Simulation summary

Ti₃MoSi₂ (Fmm2) | DFT-r2SCAN | mass density: 5.441 g/cm3 | average distance from each atom to its closest neighbor: 2.552 Å | length of lattice vector a: 4.953 Å | cell length b: 8.433 Å | c-axis length: 8.643 Å | ⟨d⟩ from the Ti site to its 15 NNs: 2.953 Å
KMgAgTe₂ (I4̄m2) | DFT-PBEsol | lowest ω_opt(Γ) (< 0 if imaginary): 49.92 cm^-1 | ε∞ (isotropic average): 6.588 | directionally averaged long-wavelength refractive index: 2.567